Calculated properties

Formula	Space group	Method	Calculated energy band gap [eV]	measured
zinc-blende ZnO	-	HSE06+SOC	2.30	band gap = 3.27 eV (zinc blende)
Ti2TaPd3Si3	Amm2, orthorhombic	GGA-PBEsol	0.00	-